Calculated properties

Task: estimate the r²SCAN result for interstitial B at the (211) twin boundary in C11b WSi₂ (ground-state interstitial site, Γ = 1/0.85 atoms/nm²) (remark: not checked against measurements).
Answer: solute segregation energy from a bulk interstitial position in WSi₂ (negative for binding) -1.71 eV

Task: estimate the HSE06//r2SCAN+rVV10 result for the removal of one surface atom as SiF4(g) on reconstructed SiO₂ (α-cristobalite) (101) with NH₂, after adsorbing 4.9 HF per nm² (cell area 1.63 nm²) (remark: not checked against measurements; an upper bound; the surface is metastable, as it has a lower form).
Answer: ΔE_removal at the most favorable site found, with any ligands drawn from the surface 4.67 eV

Task: estimate the r2SCAN+rVV10 on rev-vdW-DF2 geometries result for an ordered monolayer of the alkyne C6H10 (R-C≡CH → RCC* + ½ H2, R = butyl) on bare (111)-oriented silver surface (remark: not checked against measurements; a small difference, which magnifies errors).
Answer: reaction energy per additional molecule as coverage goes from 3.97 to 4.63 nm⁻² (negative if favourable) -0.3 eV and reaction energy per additional molecule as coverage goes from 4.63 to 5.56 nm⁻² (negative if favourable) -0.3 eV

Task: estimate the r²SCAN result for layered hexagonal (held flat) GaN with Mg on 37.5% of the cation sites and W on 12.5% of the cation sites (stress-free, one quasi-random Ga24Mg18W6N48 cell) (remark: not checked against measurements; an electronic state is unsure).
Answer: total energy difference with respect to the wurtzite phase 129.5 meV per formula unit

Q: What does ωB97M-V//ωB97X-D3(BJ) give for the gas-phase dissociative ionization e⁻ + AsH2(NiPr2) → AsH(NiPr2) + H⁺ + 2 e⁻ (remark: not checked against measurements)?
A: The minimum energy thermochemically required for the reaction at 0 K is 16.20 eV.

Q: What does r²SCAN give for a Ga atom (bonded to 5 O; 2.91 Å from the defect) at an O vacancy holding two H (charge +2; as one H on metal and a hydroxyl; the missing O was bonded to 3 Ga; nearest metals Ga at 1.9 Å, Ga at 2.3 Å, Ga at 2.5 Å, Ga at 2.7 Å and Ga at 2.9 Å) in Ga₂O₃ with an amorphous structure (remark: such values missed their lab check; a learned potential made the glass)?
A: The quadrupole interaction constant C_Q of the ⁷¹Ga nucleus is 16.2 MHz and the η_Q is 0.59.

Task: estimate the transition-state theory on PBEsol with r2SCAN+rVV10's prefactor result for one adsorbed tungsten atom at a step with a triangular microfacet (B type) on the (111) surface of iridium (remark: the same calculation in r2SCAN+rVV10 missed its lab check on barriers; the adatom is metastable, as it's lower once it enters or rearranges the surface).
Answer: hopping rate per path for step descent at 25 °C 16 s⁻¹, hopping rate per path for step descent at 100 °C 2800 s⁻¹, hopping rate per path for step descent at 250 °C 1e+06 s⁻¹ and hopping rate per path for step descent at 400 °C 2.7e+07 s⁻¹

Task: estimate the RPBE result for a single Mo adatom at a square-microfacet (A-type) step on the Pd(111) surface (remark: the adatom is metastable, as it's lower once it enters or rearranges the surface; functionals disagree on its spin; the slab's magnetism may be an artefact).
Answer: step attachment energy at the ascending step edge, relative to the terrace (negative if bound to the step) -1.297 eV

Task: estimate the r2SCAN+rVV10 result for the reaction CoCp(CO)2 → Co(C5H5)(CO)* + CO* (dissociative adsorption) on bare Au(111) facet (surface supercell of 1.16 nm²).
Answer: zero-point vibrational contribution to the activation energy out of the adsorbed precursor state -0.05 eV, change in the transition-state energy on including ZPE, versus separated reactants -0.07 eV, change in zero-point energy on adsorption, before reaction -0.01 eV and ZPE contribution to the overall reaction energy, from the separated reactants to the product -0.06 eV

Q: What does r2SCAN molecular dynamics give for the recoil ejection of GeF from the surface of F/Ge(100) at a coverage of 1.6 nm⁻² (substrate initially bare with p(2×2) buckled dimers) (T = 0 K, supercell area 1.28 nm², one trajectory following a 5.713 eV outward normal recoil of the whole GeF species, with its Ge atom 1.68 Å deeper than the topmost atom and 3 Ge–Ge bonds to the surface)?
A: The ΔE_pot(t = 15.78 fs) is 0.77 eV, the ΔE_pot(t = 33.19 fs) is 2.19 eV, the ΔE_pot(t = 52.72 fs) is 2.93 eV, the ΔE_pot(t = 75.6 fs) is 3.33 eV, the ΔE_pot(t = 105.02 fs) is 3.74 eV and the ΔE_pot(t = 134.44 fs) is 4.07 eV.

Task: estimate the RPBE result for one chlorine atom captured by a single vacancy in Fe (space group Im-3m, cubic) (FM state, Cl 14-fold coordinated to Fe) (remark: rough, from a coarse k-mesh).
Answer: relaxation volume 9.0 Å3

Task: estimate the HSE06 on r2SCAN geometries result for a hydroxyl's O at an O vacancy holding two H (charge +2) in amorphous InGaZnO_x (In/Ga/Zn molar ratio 3/1/2) (remark: such values missed their lab check; a learned potential made the glass; some sites include a lasting rearrangement of the glass).
Answer: ¹⁷O NMR quadrupolar coupling magnitude abs(C_Q), averaged over 7 sites 5.21 MHz, smallest absolute ¹⁷O quadrupole coupling constant C_Q among 7 sites 3.06 MHz, greatest magnitude of C_Q = e²qQ/h for ¹⁷O among 7 sites 6.57 MHz and 1σ width of the distribution of oxygen-17 quadrupolar coupling (C_Q) magnitudes over 7 sites 1.26 MHz

Task: estimate the r²SCAN result for an O vacancy near the interface of nitrided SiO2 on Si0.75Ge0.25(110) strained to Si (within a-SiO₂, 3.4 Å beyond interface 1, first shell of 2 Si) (remark: one site in one model; the same calculation in HSE06 missed its lab check).
Answer: U_eff (q = +1) -1.53 eV

Task: estimate the RPBE on r2SCAN geometries result for a single interstitial Na atom in a-Ta₃₆Si₁₄N₅₀ (starting positions at the largest voids, after relaxation, mean over sites) (remark: not checked against measurements; a learned potential made the glass; the glass settled further at some sites; an estimate, as the glass settled further at some sites).
Answer: insertion energy relative to bulk Na 0.18 eV

Q: What does PBEsol give for randomly distributed substitutional S on Si sites in NiSi (space group Pnma, orthorhombic) (c = 3.1/100 per lattice site, or 6% relative to Si sites only)?
A: The D_calc is 6.09 g/cm3 and the volumetric strain with respect to the ideal crystal with an equal number of sites (error bar of at least 0.5 percentage points) is 0.3 %.

Q: What does DD-r2SCAN give for the complex formed by the N vacancy and a Sc-for-Al substitution in wurtzite AlN (most favourable atomic arrangement for each defect charge) (remark: not checked against measurements)?
A: The lowest principal elastic dipole moment at charge -1 and E_F = E_v (positive sign: defect expands the lattice) is 1.2 eV, the middle eigenvalue of the elastic dipole tensor, charge state -1, E_F at the valence band maximum (positive for lattice expansion) is 10.7 eV and the largest elastic dipole eigenvalue at charge -1, Fermi energy at the valence-band maximum (positive if the lattice expands) is 15.2 eV.